Calculated properties

Task: estimate the BLYP result for Zr₂AlC MAX phase.
Answer: density of states within about 0.2 eV of the Fermi energy 0.350 states/eV per atom